Within r2SCAN+rVV10, As1 Cs1 S1 (C2/m) is found to have a number of 5p electrons per cesium atom in filled states of 6.0, an occupied Cs 5p band centre relative to the VBM of -8.67 eV, a number of 4s electrons per arsenic atom in filled states of 1.7, an occupied As 4s band centre relative to the VBM of -10.74 eV, a number of 4p electrons per arsenic atom in filled states of 3.2 and a number of 3p electrons per sulfur atom in filled states of 4.9.
Within r2SCAN+U, K2CuHgF6 (I4/m) is found to have a number of 3p electrons per potassium atom in filled states of 6.0, an occupied K 3p band centre relative to the VBM of -11.39 eV, a number of 3d electrons per copper atom in filled states of 9.1, an occupied Cu 3d band centre relative to the VBM of -3.07 eV, a number of 5d electrons per mercury atom in filled states of 9.9 and an occupied Hg 5d band centre relative to the VBM of -4.64 eV.
Within r2SCAN+rVV10, C₁₃H₁₀ClNO (P2₁) is found to have a number of 2p electrons per carbon atom in filled states of 2.8, an occupied C 2p band centre relative to the VBM of -4.59 eV, a number of 1s electrons per hydrogen atom in filled states of 0.7, an occupied H 1s band centre relative to the VBM of -5.81 eV, a number of 2p electrons per oxygen atom in filled states of 4.7 and an occupied O 2p band centre relative to the VBM of -3.11 eV.
Within r2SCAN meta-GGA, Hf2 Ir1 Mn1 (Fm3̄m) is found to have a number of 5d electrons per hafnium atom in filled states of 3.0, a normalized first moment of the occupied Hf 5d projected density of states about EF of -3.08 eV, a number of 3d electrons per manganese atom in filled states of 6.0, a normalized first moment of the occupied Mn 3d projected density of states about EF of -1.45 eV, a number of 5d electrons per iridium atom in filled states of 7.8 and a normalized first moment of the occupied Ir 5d projected density of states about EF of -4.07 eV.
Within r2SCAN meta-GGA, Pt4Cu2In2B (I4/mmm) is found to have a number of 5p electrons per indium atom in filled states of 2.2, a normalized first moment of the occupied In 5p projected density of states about EF of -4.62 eV, a number of 2p electrons per boron atom in filled states of 2.6 and a normalized first moment of the occupied B 2p projected density of states about EF of -5.96 eV.
Cr1 Fe3 Rh6 (P2₁/m) was studied in r2SCAN meta-GGA, where its number of 3d electrons per chromium atom in filled states equals 4.9, its normalized first moment of the occupied Cr 3d projected density of states about EF equals -2.36 eV, its number of 3d electrons per iron atom in filled states equals 6.4, its normalized first moment of the occupied Fe 3d projected density of states about EF equals -3.47 eV, its number of 4d electrons per rhodium atom in filled states equals 8.3 and its normalized first moment of the occupied Rh 4d projected density of states about EF equals -2.83 eV.
C13H12Br2N2OZn (P-1) was studied in r2SCAN+rVV10, where its number of 2p electrons per carbon atom in filled states equals 2.8, its occupied C 2p band centre relative to the VBM equals -4.70 eV, its number of 2p electrons per oxygen atom in filled states equals 4.6, its occupied O 2p band centre relative to the VBM equals -3.45 eV, its number of 4p electrons per bromine atom in filled states equals 5.7 and its occupied Br 4p band centre relative to the VBM equals -0.90 eV.
Cl5 Cs12 O3 (P6̄2m) was studied in r2SCAN+rVV10, where its number of 5p electrons per cesium atom in filled states equals 5.9, its normalized first moment of the occupied Cs 5p projected density of states about EF equals -11.05 eV, its number of 2p electrons per oxygen atom in filled states equals 5.4, its normalized first moment of the occupied O 2p projected density of states about EF equals -2.54 eV, its number of 3p electrons per chlorine atom in filled states equals 5.8 and its normalized first moment of the occupied Cl 3p projected density of states about EF equals -5.85 eV.
NaMo2O2(PO4)(P2O7) (P-1) was studied in r2SCAN+U, where its number of 4d electrons per molybdenum atom in filled states equals 3.5, its occupied Mo 4d band centre relative to the VBM equals -4.40 eV, its number of 3p electrons per phosphorus atom in filled states equals 1.1, its occupied P 3p band centre relative to the VBM equals -6.17 eV, its number of 2p electrons per oxygen atom in filled states equals 4.9 and its occupied O 2p band centre relative to the VBM equals -3.79 eV.
Sr2NiRhSn4 (Amm2) was studied in r2SCAN meta-GGA, where its number of 3d electrons per nickel atom in filled states equals 9.0, its normalized first moment of the occupied Ni 3d projected density of states about EF equals -1.76 eV, its number of 4d electrons per rhodium atom in filled states equals 8.6, its normalized first moment of the occupied Rh 4d projected density of states about EF equals -2.38 eV, its number of 5s electrons per tin atom in filled states equals 1.5 and its normalized first moment of the occupied Sn 5s projected density of states about EF equals -7.44 eV.
Within r2SCAN meta-GGA, Cu1 Mg1 Pd1 Sc1 (F4̄3m) is found to have a number of 3d electrons per scandium atom in filled states of 1.9, a normalized first moment of the occupied Sc 3d projected density of states about EF of -2.14 eV, a number of 4d electrons per palladium atom in filled states of 9.4, a normalized first moment of the occupied Pd 4d projected density of states about EF of -3.48 eV, a number of 3d electrons per copper atom in filled states of 9.8 and a normalized first moment of the occupied Cu 3d projected density of states about EF of -3.17 eV.
Within r2SCAN+rVV10, Eu1 Rb1 S2 (R3̄m) is found to have a number of 4p electrons per rubidium atom in filled states of 6.0, a normalized first moment of the occupied Rb 4p projected density of states about EF of -10.31 eV, a number of 5d electrons per europium atom in filled states of 1.8, a number of 4f electrons per europium atom in filled states of 6.4, a normalized first moment of the occupied Eu 4f projected density of states about EF of -0.98 eV and a number of 3p electrons per sulfur atom in filled states of 4.8.
Within r2SCAN meta-GGA, NaLiO (P4/nmm) is found to have a number of 2p electrons per oxygen atom in filled states of 5.5 and an occupied O 2p band centre relative to the VBM of -1.01 eV.
Within r2SCAN+rVV10, C₂₁H₁₄F₂OS (P2₁) is found to have a number of 3p electrons per sulfur atom in filled states of 3.9, an occupied S 3p band centre relative to the VBM of -2.70 eV, a number of 2p electrons per fluorine atom in filled states of 5.2 and an occupied F 2p band centre relative to the VBM of -6.51 eV.
Ba1 Cu1 In1 Se3 (Cmcm) was studied in r2SCAN+rVV10, where its number of 5p electrons per indium atom in filled states equals 1.6, its number of 4p electrons per selenium atom in filled states equals 4.9 and its occupied Se 4p band centre relative to the VBM equals -2.78 eV.
Within r2SCAN meta-GGA, Mn1 Se1 Te1 (F4̄3m) is found to have a number of 3d electrons per manganese atom in filled states of 5.4, a normalized first moment of the occupied Mn 3d projected density of states about EF of -3.61 eV, a number of 5s electrons per tellurium atom in filled states of 1.9, a normalized first moment of the occupied Te 5s projected density of states about EF of -11.52 eV, a number of 5p electrons per tellurium atom in filled states of 4.3 and a normalized first moment of the occupied Te 5p projected density of states about EF of -3.14 eV.
Cs2 Ga1 Hg1 I3 (Immm) was studied in r2SCAN+rVV10, where its number of 4p electrons per gallium atom in filled states equals 2.0, its number of 5p electrons per iodine atom in filled states equals 5.6 and its normalized first moment of the occupied I 5p projected density of states about EF equals -2.95 eV.
Pd3 Pt3 Rh1 (R3̄) was studied in r2SCAN meta-GGA, where its number of 4d electrons per rhodium atom in filled states equals 8.1, its normalized first moment of the occupied Rh 4d projected density of states about EF equals -2.67 eV, its number of 4d electrons per palladium atom in filled states equals 9.2, its normalized first moment of the occupied Pd 4d projected density of states about EF equals -2.82 eV, its number of 5d electrons per platinum atom in filled states equals 8.9 and its normalized first moment of the occupied Pt 5d projected density of states about EF equals -3.34 eV.
Within r2SCAN meta-GGA, B4 Ca2 Co1 Ir2 Rh2 (Fmmm) is found to have a number of 2p electrons per boron atom in filled states of 2.5 and a normalized first moment of the occupied B 2p projected density of states about EF of -3.85 eV.
Fe5 Hf1 Ta4 (P4/mmm) was studied in r2SCAN meta-GGA, where its number of 5d electrons per hafnium atom in filled states equals 3.2, its normalized first moment of the occupied Hf 5d projected density of states about EF equals -2.43 eV, its number of 5d electrons per tantalum atom in filled states equals 4.0, its normalized first moment of the occupied Ta 5d projected density of states about EF equals -2.81 eV, its number of 3d electrons per iron atom in filled states equals 6.9 and its normalized first moment of the occupied Fe 3d projected density of states about EF equals -2.05 eV.
Within r2SCAN meta-GGA, B2 Ge1 Rh5 Sc2 (P4/mbm) is found to have a number of 4p electrons per germanium atom in filled states of 2.9, a normalized first moment of the occupied Ge 4p projected density of states about EF of -4.33 eV, a number of 2p electrons per boron atom in filled states of 2.5 and a normalized first moment of the occupied B 2p projected density of states about EF of -4.62 eV.
HfCo4Al (F-43m) was studied in r2SCAN meta-GGA, where its number of 5d electrons per hafnium atom in filled states equals 3.3, its normalized first moment of the occupied Hf 5d projected density of states about EF equals -3.06 eV, its number of 3d electrons per cobalt atom in filled states equals 7.8, its normalized first moment of the occupied Co 3d projected density of states about EF equals -2.65 eV, its number of 3p electrons per aluminum atom in filled states equals 2.5 and its normalized first moment of the occupied Al 3p projected density of states about EF equals -3.90 eV.
Cs1 F6 K1 Pu1 (P3̄1c) was studied in r2SCAN+U, where its number of 5p electrons per cesium atom in filled states equals 6.0, its occupied Cs 5p band centre relative to the VBM equals -6.03 eV, its number of 3p electrons per potassium atom in filled states equals 6.0, its occupied K 3p band centre relative to the VBM equals -11.18 eV, its number of 6d electrons per plutonium atom in filled states equals 1.1 and its occupied Pu 6d band centre relative to the VBM equals -3.59 eV.
Within r2SCAN+rVV10, CsC3N3Se3 (C2/c) is found to have a number of 4p electrons per selenium atom in filled states of 3.9 and an occupied Se 4p band centre relative to the VBM of -2.68 eV.
Within r2SCAN+rVV10, Ge2As2Se5 (P-3m1) is found to have a number of 4p electrons per selenium atom in filled states of 4.3 and an occupied Se 4p band centre relative to the VBM of -3.32 eV.
Au1 In1 Y1 (P6₃/mmc) was studied in r2SCAN meta-GGA, where its number of 5p electrons per indium atom in filled states equals 2.3 and its normalized first moment of the occupied In 5p projected density of states about EF equals -2.89 eV.
Within r2SCAN+rVV10, Rb1 Sc5 Te8 (C2/m) is found to have a number of 4p electrons per rubidium atom in filled states of 6.0, an occupied Rb 4p band centre relative to the VBM of -11.91 eV, a number of 3d electrons per scandium atom in filled states of 1.7, an occupied Sc 3d band centre relative to the VBM of -2.36 eV, a number of 5s electrons per tellurium atom in filled states of 1.8 and an occupied Te 5s band centre relative to the VBM of -10.83 eV.
Within r2SCAN meta-GGA, Ga6 In2 Mg1 (P6/mmm) is found to have a number of 4p electrons per gallium atom in filled states of 2.0 and a normalized first moment of the occupied Ga 4p projected density of states about EF of -3.59 eV.
Within r2SCAN meta-GGA, Pd1 Sn6 Sr2 (Amm2) is found to have a number of 4d electrons per palladium atom in filled states of 9.4, a normalized first moment of the occupied Pd 4d projected density of states about EF of -3.36 eV, a number of 5s electrons per tin atom in filled states of 1.5, a normalized first moment of the occupied Sn 5s projected density of states about EF of -7.14 eV, a number of 5p electrons per tin atom in filled states of 2.8 and a normalized first moment of the occupied Sn 5p projected density of states about EF of -2.40 eV.
Am1 Cr2 La3 O12 V2 (P2) was studied in r2SCAN+U, where its number of 6d electrons per americium atom in filled states equals 1.0, its occupied Am 6d band centre relative to the VBM equals -4.90 eV, its number of 5f electrons per americium atom in filled states equals 6.3, its occupied Am 5f band centre relative to the VBM equals -1.02 eV, its number of 3d electrons per vanadium atom in filled states equals 3.1 and its occupied V 3d band centre relative to the VBM equals -2.69 eV.
Within r2SCAN meta-GGA, Au6Zn8In (R-3) is found to have a number of 5p electrons per indium atom in filled states of 2.9 and a normalized first moment of the occupied In 5p projected density of states about EF of -3.83 eV.
Within r2SCAN+U, Cu1 Ga2 O4 (I4₁/amd) is found to have a number of 2p electrons per oxygen atom in filled states of 5.0 and an occupied O 2p band centre relative to the VBM of -2.76 eV.